First-principles data

| Compound | Space group | Case | Theory | Result |
|---|---|---|---|---|
| CeSi2 (cerium disilicide) | I4_1/amd | (110) face, 10.0 Å film | r²SCAN | mean distance to the nearest neighbour 2.587 Å; distance between the film's outermost nuclei 8.704 Å; shortest distance between two atoms 2.314 Å |
| SrMoNiP2 (strontium molybdenum nickel phosphide) | I-4m2 | - | GGA-PBEsol | bulk modulus 87 GPa |